At the DFT-r2SCAN level, Zn3CrN4 [Pmn2_1, No. 31] (remark: signs depend on the cell's orientation) shows a Pockels coefficient (r23) of -2.06 pm/V, a Pockels coefficient (r42) of -1.49 pm/V, a Pockels coefficient (r13) of -1.49 pm/V, a Pockels coefficient (r51) of -1.41 pm/V and a Pockels coefficient (r33) of 1.04 pm/V.
According to DFT-r2SCAN, Mg4HgS5 [R3m, No. 160] (remark: signs depend on the cell's orientation) has a Pockels coefficient (r22) of -4.76 pm/V, a Pockels coefficient (r51) of -2.11 pm/V, a Pockels coefficient (r13) of -1.60 pm/V and a Pockels coefficient (r33) of 0.42 pm/V.
At the DFT-r2SCAN level, Zn4BeS5 [I-4m2, No. 119] (remark: signs depend on the cell's orientation) shows a Pockels coefficient (r51) of 1.36 pm/V and a Pockels coefficient (r13) of 1.24 pm/V.
At the r²SCAN and r²SCAN+rVV10 level, KLaGeS4 [P2_1, No. 4] (remark: signs depend on the cell's orientation) shows a Pockels coefficient (r41) of 0.16 pm/V and a Pockels coefficient (r63) of -0.06 pm/V.
According to DFT-r2SCAN, CuBe2GaSe4 [I-42m] (remark: signs depend on the cell's orientation) has a Pockels coefficient (r63) of -0.78 pm/V and a Pockels coefficient (r41) of -0.71 pm/V.
At the DFT-r2SCAN level, KNbSi2O7 [P4bm] (remark: signs depend on the cell's orientation) shows a Pockels coefficient (r33) of -10.9 pm/V, a Pockels coefficient (r51) of -3.25 pm/V and a Pockels coefficient (r13) of -2.02 pm/V.
At the r²SCAN and r²SCAN+rVV10 level, BaAu2SiSeS3 [P1, No. 1] (remark: signs depend on the cell's orientation) shows a Pockels coefficient (r31) of -6.20 pm/V, a Pockels coefficient (r21) of 5.48 pm/V, a Pockels coefficient (r53) of -1.38 pm/V, a Pockels coefficient (r62) of 1.17 pm/V, a Pockels coefficient (r33) of 0.56 pm/V and a Pockels coefficient (r32) of 0.44 pm/V.
At the DFT-r2SCAN level, BaTa2N4 [Cc, No. 9] (remark: signs depend on the cell's orientation) shows a Pockels coefficient (r11) of -4.25 pm/V, a Pockels coefficient (r23) of -2.64 pm/V, a Pockels coefficient (r42) of -1.87 pm/V, a Pockels coefficient (r31) of 1.62 pm/V, a Pockels coefficient (r53) of 1.44 pm/V and a Pockels coefficient (r33) of 0.85 pm/V.
At the DFT-r2SCAN level, Ru2SbAs3 [Pm, No. 6] (remark: signs depend on the cell's orientation) shows a Pockels coefficient (r21) of -0.33 pm/V, a Pockels coefficient (r31) of -0.32 pm/V, a Pockels coefficient (r42) of -0.22 pm/V and a Pockels coefficient (r62) of -0.09 pm/V.
According to r²SCAN and r²SCAN+rVV10, MoO3 [Pc, No. 7] (remark: signs depend on the cell's orientation) has a Pockels coefficient (r31) of -8.96 pm/V, a Pockels coefficient (r21) of -7.16 pm/V, a Pockels coefficient (r11) of -6.49 pm/V and a Pockels coefficient (r51) of 5.36 pm/V.
According to DFT-r2SCAN, Zn3Se2S [Cc] (remark: signs depend on the cell's orientation) has a Pockels coefficient (r33) of 2.56 pm/V, a Pockels coefficient (r11) of -1.80 pm/V, a Pockels coefficient (r62) of 1.80 pm/V, a Pockels coefficient (r21) of 1.79 pm/V, a Pockels coefficient (r42) of -1.29 pm/V and a Pockels coefficient (r51) of -1.28 pm/V.
At the DFT-r2SCAN level, Zn2Si2SbAs3 [C2, No. 5] (remark: signs depend on the cell's orientation) shows a Pockels coefficient (r12) of -1.62 pm/V and a Pockels coefficient (r22) of 0.66 pm/V.